Simulation summary

With PET-MAD-S 1.6 (machine-learned potential), we obtain for tetragonal LiHg2BSe4 in No. 82 (-3% biaxial strain parallel to (001)) a frequency of the lowest Γ-point optical mode (negative values denote imaginary frequencies) of 30.69 cm-1.